formula; system; method; remark; binding energy (positive if bound) relative to 2 separate atoms of interstitial H 4.0 Å into the amorphous SiO2, Fermi level at the VBM of amorphous HfO2 [eV]
an O vacancy with added 2 H near the interface of amorphous HfO2 on amorphous SiO2; 0.8 Å into the amorphous SiO2 from interface 1; r²SCAN; "one site in one model; a nearby site is lower; a lower state of another sort isn't counted; the passivant doesn't stay bonded at the defect; an unsure charge correction; not checked against measurements"; 1.02